Q: What does harmonic transition-state theory on rev-vdW-DF2 give for the step in which adsorbed CH3C(O)2CHC(CH2)O and adsorbed O react to give adsorbed CH3C(O)2CHC(CH)O and adsorbed OH on Rh(100) (remark: this method missed its lab check on barriers)?
A: The log10 of the forward rate constant in s⁻¹ (200 °C, per site at unit coverages) is -0.3, the log10 of the forward rate constant in s⁻¹ (300 °C, per site at unit coverages) is 2.0, the log10 of the forward rate constant in s⁻¹ (400 °C, per site at unit coverages) is 3.6 and the log10 of the backward rate constant in s⁻¹ (300 °C, per site at unit coverages) is 4.1.

Task: estimate the r2SCAN ΔSCF on r2SCAN+rVV10 geometries result for a C atom (in C6H20HfN3O3Zr; bonded to 3 H and N; one of 6 alike) of the adsorbed product of the step Zr-O-H* + Hf(NMe2)4 → Zr-O-Hf(NMe2)3* + HNMe2 (earlier: ZrCl4 binds at O-H and loses Cl as HCl, then H2O replaces the grafted group's Cl with OH, releasing HCl (three times)) on α-cristobalite SiO2(101) with 4.9 Q³ silanols/nm² (coverage 0.61 × 10¹⁴ cm⁻²) (remark: not checked against measurements; the product may have lower forms).
Answer: core-level C 1s binding-energy shift (relative to C bonded to 3 H and N in gaseous Hf(NMe2)4, a mean over 8 such atoms) -0.17 eV, initial-state part of the C 1s shift (relative to C bonded to 3 H and N in gaseous Hf(NMe2)4, a mean over 8 such atoms) 0.47 eV and final-state (screening) part of the C 1s shift (relative to C bonded to 3 H and N in gaseous Hf(NMe2)4, a mean over 8 such atoms) -0.64 eV

Task: estimate the HSE06 on r2SCAN geometries result for an O atom (bonded to 4 In; 3.99 Å from the defect) at interstitial H (charge +1; as a hydroxyl; nearest metals Zn at 2.2 Å, In at 2.6 Å, In at 2.7 Å, In at 2.7 Å and In at 2.9 Å) in a-InZnO (In:Zn = 1:1) (remark: such values missed their lab check; a learned potential made the glass).
Answer: quadrupole coupling C_Q of ¹⁷O 3.16 MHz

Q: What does r2SCAN on HSE06 geometries give for the Al(Hf)–C(O) complex in ordered Hf0.5Zr0.5O2 (Pc) (polar orthorhombic phase, Hf and Zr in alternate (001) planes, charge 0, spin 1/2, on the O site with 2 Hf and 1 Zr at a mean 2.11 Å, about C1 symmetry, nucleus: O with 2 Zr at 2.03 to 2.15 Å and 1 Hf at 2.07 Å, 2.74 Å from the atom with the most spin) (remark: in a test radical the isotropic part was over 25% off the all-electron value)?
A: The isotropic ¹⁷O hyperfine coupling a is -12.7 MHz and the axial ¹⁷O hyperfine coupling b (A∥ = a + 2b) is -4.84 MHz.